[B3LYP] SnSiC2 in P63mc, -1.5% uniaxial strain along [0001], other dimensions held: calculated bandgap energy = 2.6 eV